DFT results

Cu (copper) [Fm-3m], Mn impurity on the (100) surface, surface: vicinal (9 -1 1) (no reconstruction), step-edge direction: [011], terrace width: 11.4 Å, coverage: 1 Mn per 7.6 Å of step, Mn site: terrace adatom; DFT (PBEsol); perpendicular distance d<sub>⊥</sub> above the bulk-terminated terrace 1.66 angstrom; minimum Mn-Cu distance 2.46 angstrom